formula & symmetry & theory & EPC constant λ at a p-type doping level of 0.05 holes/atom (r2SCAN) & logarithmic average phonon frequency ω_log at 0.05 holes per atom in r2SCAN [meV] & r2SCAN superconducting transition temperature from anisotropic theory with 0.05 holes per atom [K] & r2SCAN-calculated critical temperature for superconductivity at a hole doping level of 0.05 per atom [K] \\
\hline
CaGeTe₂ & Pm, No. 6 & DFT-r2SCAN & 0.999 & 4.3 & 3.5 & 3.3 \\
AlGeTe & R-3m & DFT-r2SCAN & 0.603 & 10.0 & 2.5 & 2.3 \\
Hg2CdTe3 & Cc & DFT-r2SCAN & 0.152 & 5.1 & 0.0 & 0.0 \\
Ca2In2Se5 & P-3m1 & DFT-r2SCAN & 0.133 & 9.4 & 0.0 & 0.0 \\
tellurobismuthite (bismuth telluride) & - & DFT-r2SCAN & 0.265 & 6.1 & 0.0 & 0.0 \\
Ca2In2S5 & P-3m1 & DFT-r2SCAN & 0.116 & 14.6 & 0.0 & 0.0 \\
Ca₃Al₂As₄ & C2/c, No. 15 & DFT-r2SCAN & 0.246 & 15.1 & 0.0 & 0.0 \\
cubic aluminum antimonide & - & DFT-r2SCAN & 0.254 & 16.3 & 0.0 & 0.0 \\